{"compound": "trigonal lanthanum silver oxysulfide", "space_group": "No. 156", "system": "+6.75% shear strain between [1-100] and [0001]", "method": "hybrid DFT (HSE06)", "calculated minimum direct energy gap [eV]": 0.817}
{"compound": "LaNaOS", "space_group": "P4/nmm", "method": "GW (G0W0 from PBE)", "calculated minimum direct energy gap [eV]": 4.549}
{"compound": "monoclinic ordered Ge0.125Si0.875", "space_group": "No. 6", "method": "DFT (PBEsol)", "calculated minimum direct energy gap [eV]": 0.280}
{"compound": "monoclinic ordered MgGe0.5Si0.5O3", "space_group": "No. 9", "system": "+3.6% uniaxial strain along [010]", "method": "TPSS", "calculated minimum direct energy gap [eV]": 3.924}